{"formula": "Mo-doped (21-31) twin boundary in hcp Ru", "case": "substituted for Ru, areal solute concentration 1.07 atoms/nm²", "xc": "DFT-r2SCAN", "d_min(Mo-Ru) [angstrom]": 2.46, "Bader charge of the Mo solute [e]": 0.87, "expansion normal to the boundary relative to the clean boundary [angstrom]": 0.02}